DFT results

Q: What does HSE06+D3(BJ) give for Pd3SeS3Te2 [P3m1] (remark: doubtful: it includes the strain energy of another functional's geometry)?
A: The energy of formation is -0.30 eV/atom.

Q: What does r2SCAN+rVV10 give for SbB2N3 [P63/m] (remark: doubtful)?
A: The energy of formation is -0.20 eV/atom.

Q: What does hybrid DFT (HSE06) give for Cu2HgSnTe4 [I-42m] (remark: doubtful: it includes the strain energy of another functional's geometry)?
A: The energy of formation is -0.27 eV/atom.

Q: What does RPA@r2SCAN give for HfTiCu [P4/nmm]?
A: The energy of formation is -0.11 eV/atom.